{"compound": "hexagonal germanium oxide", "system": "Si on the Ge site (Si_Ge), charge 0, C2 symmetry, local vibrational mode: the 8th highest of 10, in a phonon gap", "method": "r2SCAN", "fraction of the mode's kinetic energy on a nearby Ge atom (smaller contribution of 2 such atoms)": 0.03}